DFT results

## Rh₂CaSrGe₂ (P4mm, tetragonal), substitutional Pb on the Ge site (site 2 of 2), 25% Pb
PBEsol results
electronic DOS in a window of about ±0.4 eV centered on the Fermi energy: 0.604 states/eV per atom

## L12-ordered CuAu₃, substitutional Hg on the Au site, 16.7% Hg
PBEsol results
electronic DOS in a window of about ±0.4 eV centered on the Fermi energy: 0.292 states/eV per atom